First-principles data

We ran HSE06-D3(BJ)//r²SCAN+rVV10 on the reaction Zr(NMe2)* + F* + HNMe2(g) → Zr(NMe2)2* + HF(g) at a top Zr atom (originally bonded to 6 F; already out on the surface, 6.4 Å from its lattice site) on fluorinated (-111) facet of m-ZrO2 carrying 18.0 F per square nanometre (reconstructed surface, 1.33 nm² cell) (remark: not checked against measurements; includes a rearrangement of the surface; the surface has many rebuilt forms, and lower ones may exist; the surface is metastable, as it has a lower form) and found that its ΔE_rxn for the ligand-uptake step is 0.88 eV.
We ran HSE06-D3(BJ)//r²SCAN+rVV10 on the reaction Zr(OCH3)* + F* + CH3OH(g) → Zr(OCH3)2* + HF(g) at the added Zr atom (originally bonded to 6 F) on β-ZrF4(100) + 1 ZrF4 unit (surface unit cell of 1.54 nm²) (remark: not checked against measurements; a state may be metastable) and found that its ΔE_rxn for the ligand-uptake step is 0.07 eV.
When the reaction Al(HCOO)* + F* + HCOOH(g) → Al(HCOO)2* + HF(g) at a top Al atom (originally bonded to 6 F) on sixfold-coordinated site on the α-AlF3 (01-12) surface (surface unit cell of 1.92 nm²) is calculated with r²SCAN+rVV10 (remark: not checked against measurements; a state may be metastable), the ΔE_rxn for the ligand-uptake step is -0.21 eV.
We ran RPBE//r²SCAN+rVV10 on the reaction SnI3* + F* + SiI4(g) → SnI4* + SiFI3(g) at a top Sn atom (originally bonded to 6 F) on SnF4(001) surface (surface unit cell of 1.65 nm²) (remark: not checked against measurements; a state may be metastable) and found that its ΔE_rxn for the ligand-uptake step is -0.65 eV.